Computed values

Task: estimate the r²SCAN result for YZn$_3$ on 4H-SiC (0001).
Answer: interface energy E$_{int}$ 1.67 J/m^2

Task: estimate the r²SCAN result for Mo on Ge (110).
Answer: interface energy E$_{int}$ 1.27 J/m^2